Calculated properties

DFT (r2SCAN) run on amorphous InGaZnO4 of low density (4.75 g/cm³), O atom (bonded to 3 Ga; to 3 Ga and 1 Zn without the defect; 3.75 Å from the defect) at interstitial H (charge -1; as H on metal; nearest metals In at 1.9 Å, In at 1.9 Å, Ga at 3.2 Å, Ga at 3.2 Å and Zn at 3.3 Å) (remark: such values missed their lab check; a learned potential made the glass; usually not the lowest form at this charge; includes a lasting rearrangement of the glass) finished: C_Q (e²qQ/h) of ¹⁷O = 5.37 MHz, quadrupolar asymmetry parameter ηQ = 0.37